[DFT-r2SCAN] MgCdZnSe₃ [Cm], neutral Zn-site vacancy, 36 atoms/cell: mean outward relaxation of the nearest neighbours around the defect = -0.014 Å, largest atomic shift in the host crystal = 0.136 Å
[DFT-r2SCAN] Ga₈As₇Sb [Pm], neutral As-on-Ga antisite (site 4 of 8), 32 atoms/cell: mean outward relaxation of the nearest neighbours around the defect = 0.141 Å, largest atomic shift in the host crystal = 0.191 Å